Computed values

Calculations on Zr₄CoPd (P4/mcc) with DFT (r2SCAN) yield a ΔH_f of -0.3 eV/atom.

With DFT (r2SCAN), we obtain for Zr2V4Ge3C3 (C2/c) a ΔH_f of -0.6 eV/atom.

With r²SCAN+rVV10, we obtain for VTe₄ (P4/nbm) a ΔH_f of -0.2 eV/atom.

With DFT (r2SCAN), we obtain for LiBe2AsH2 (P21/m) a ΔH_f of -0.3 eV/atom.

Calculations on C17H12N6O3S2 (C2/c) with r²SCAN+rVV10 yield a ΔH_f of 0.0 eV/atom.

With r²SCAN+rVV10, we obtain for Sr₂AuPaS₅ (Cmc2₁) a ΔH_f of -1.8 eV/atom.

With DFT (r2SCAN), we obtain for Sr₅Al₂Bi (I4/mcm) a ΔH_f of -0.5 eV/atom.

Calculations on GeHSe (Immm) with r²SCAN+rVV10 yield a ΔH_f of -0.1 eV/atom.